formula; symmetry; system; theory; remark; result
HgPdBr4; P2_1/c; -; r2SCAN+rVV10; -; "electron affinity EEA of the free-standing monolayer 5.12 eV; layer thickness d (between outermost atomic centres) 3.18 angstrom; center-to-center distance between adjacent layers in the bulk 6.04 angstrom; minimum interatomic separation between neighbouring layers 3.68 angstrom"
Tm6FeSb2(10-10) surface; P-62m; terminated by Tm over Sb; r2SCAN+rVV10; -; mean in-plane tensile surface stress 0.0 N/m
C10H12CuN4O4(010) surface; P2_1/c; terminated by H over C, H, C, H, C and N, from the bulk band edges; r2SCAN+rVV10; -; E_vac − E_VBM 4.70 eV
rock-salt CrN; Fm-3m; (111) surface, ending in half a plane of Cr over N; r2SCAN; -; theoretical energy gap at the surface 0.28 eV
MoSeS; P-3m1; (0001) surface, ending in Se over Mo; r2SCAN+rVV10; -; "energy per unit area to cleave the crystal 25.0 meV Å⁻²; mean in-plane tensile surface stress 0.0 N/m"
Dy2O3; Ia-3; iron interstitial (Fe_{i}), Δμ at the growth limit of lowest defect ΔHf; r2SCAN with HSE06 band edges; further charges may be stable; defect formation enthalpy with the Fermi energy at midgap 2.62 eV
ZnGeN2(010) surface; P2_1/c; terminated by ZnGeN2 over ZnGeN2, from the bulk band edges; r2SCAN; -; E_vac − E_VBM 6.10 eV
SrGa2O4; P2_1/c; gallium-site silicon (SiGa), reduced coordinates (0.22, 0.56, 0.37), position 4e; r2SCAN with HSE06 band edges; further charges may be stable; "number of unpaired electrons (q = +1) 0.00; number of unpaired electrons (q = 0) 1"
Ba2GaGeN; P2_1/m; germanium antisite on the nitrogen site (GeN); r2SCAN+rVV10 with HSE06 band edges; -; "number of unpaired electrons (q = +1) 0.00; number of unpaired electrons (q = 0) 1; number of unpaired electrons (q = -1) 0.00"
barite-type BaSeO4(001) surface; -; terminated by O over O and Ba, from the bulk band edges; HSE06; -; E_vac − E_VBM 8.49 eV
PbUO4; Pbcm; oxygen interstitial (O_{i}); r2SCAN with HSE06 band edges; further charges may be stable; "0–0 transition energy for hole capture starting from charge state -1 1.80 eV; lattice reorganization energy λ (h⁺ capture, initial q = -1) 1.70 eV"
tetragonal Ba2MgSi2O7; -; barium-site potassium (KBa); r2SCAN with HSE06 band edges; further charges may be stable; "number of unpaired electrons (q = 0) 1; number of unpaired electrons (q = -1) 0.00"
TiGe2O6; C2/c; germanium antisite on the titanium site (GeTi); r2SCAN with HSE06 band edges; further charges may be stable; "(0/+) thermodynamic transition level above the valence band edge 0.99 eV; (0/+) thermodynamic transition level below the conduction band edge 4.13 eV"
Cu6TaNbSe8; F-43m; W on Ta's site; r2SCAN with HSE06 band edges; further charges may be stable; "number of unpaired electrons (q = +1) 0.00; number of unpaired electrons (q = 0) 1"
KZnBe3F9(11-20) surface; P-6c2; terminated by F over a half-occupied layer of Be2F4, F, Be and 4 F; r2SCAN; -; surface formation energy 0.68 J/m^2
BaGa2Se4; Cccm; vacant gallium site (VGa); r2SCAN+rVV10 with HSE06 band edges; -; "(+/2+) thermodynamic transition level above the valence band edge 0.60 eV; (+/2+) thermodynamic transition level below the conduction band edge 2.21 eV; (0/+) thermodynamic transition level above the valence band edge 0.96 eV; (0/+) thermodynamic transition level below the conduction band edge 1.85 eV; (−/0) thermodynamic transition level above the valence band edge 1.18 eV; (−/0) thermodynamic transition level below the conduction band edge 1.63 eV"
NbBSe; R-3m; -; r2SCAN+rVV10; -; "lattice strain on going from bulk to free-standing monolayer 0.0 %; center-to-center distance between adjacent layers in the bulk 9.94 angstrom; minimum interatomic separation between neighbouring layers 3.75 angstrom"
anhydrite (CaSO4); Cmcm; -; r2SCAN; -; theoretical electronic band gap 6.92 eV
hexagonal LaPO4(21-30) surface; -; terminated by O (out of LaPO6) over O, LaP (out of La2P2O2), O, 3 O (out of LaPO6), O, O, La2P2O (out of La2P2O2) and O, from the bulk band edges; r2SCAN; -; E_vac − E_CBM 2.00 eV
RbInS2; C2/c; (111) surface, ending in In over 2 Rb; r2SCAN+rVV10; -; surface formation energy 0.46 J/m^2
monoclinic HfO2; P2_1/c; barium-lithium pair (Ba_{Hf}–Li_{i}); PBE0; "the host may rearrange around Ba_Hf–Li_i(+1); the host may rearrange around Ba_Hf(0)"; E_bind for (Ba_{Hf}–Li_{i})^+ from Ba_{Hf}^0 + Li_{i}^+ (positive means attraction) 0.35 eV
YPdAu2(001) surface; Pmmn; terminated by 2 Au over Pd; r2SCAN; -; mean in-plane tensile surface stress 1.2 N/m
CuInGa4Se8(103) surface; P-42m; terminated by Se over Se and Ga, from the bulk band edges; HSE06; -; E_vac − E_VBM 6.07 eV
La3Sn; Pm-3m; -; r2SCAN; -; theoretical electronic band gap 0.00 eV
CdI2-type HfS2; -; hafnium-site aluminum (AlHf); DD-RSH-CAM; further charges may be stable; "(−/+) thermodynamic transition level above the valence band edge 0.39 eV; (−/+) thermodynamic transition level below the conduction band edge 1.72 eV"
cubic MgO2; -; oxygen-site carbon (CO); r2SCAN with HSE06 band edges; -; "ZPL position for electron capture by a center of charge -1 4.00 eV; dFC (electron capture, initial charge state -1) 1.48 eV; mean energy of the phonons coupled to electron capture by a center of charge -1 88 meV; lower bound on the HR factor for electron capture at charge -1 16.9; classical NMP barrier (e⁻ capture, initial charge state -1) 1.07 eV; PL peak position for radiative electron capture by the -1 charge state 2.52 eV"
α-quartz SiO2; -; boron-copper pair (B_{Si}–Cu_{i}); HSE06; -; "metastable (−/0) thermodynamic transition level above the valence band edge 7.15 eV; metastable (−/0) thermodynamic transition level below the conduction band edge 0.64 eV"
β-Ga2O3; -; chlorine-hydrogen pair (Cl_{O}–H_{i}); HSE06; -; "E_bind for (Cl_{O}–H_{i})^2+ from Cl_{O}^+ + H_{i}^+ (positive means attraction) -0.35 eV; E_bind for (Cl_{O}–H_{i})^0 from Cl_{O}^+ + H_{i}^+ + 2 e⁻ (positive means attraction) -0.24 eV"
BiVSbO6(110) surface; C2/c; terminated by VSb over 4 O, from the bulk band edges; r2SCAN+U; -; E_vac − E_CBM 4.55 eV
Ba2NdRuO6(100) surface; C2/m; terminated by 2 O over NdRu, from the bulk band edges; r2SCAN; 4f levels left out; E_vac − E_CBM 3.49 eV
LiTaO3; R3c; N migration by the vacancy mechanism, rhombohedral, on O's site, paired with a vacancy of O, charge +1; HSE06; -; "migration energy in the (0 0 1) plane 1.86 eV; peak energy of the highest guest-atom jump 1.86 eV"
ordered Sn0.25Ge0.75Te(01-12) surface; R3m; terminated by Sn over 2 Te and, on the other side, terminated by Ge over 2 Te; r2SCAN+rVV10; -; "surface energy γ̄ (mean of top and bottom surfaces) 0.54 J/m^2; average of the principal surface stresses (mean of both faces, tension positive) 0.5 N/m"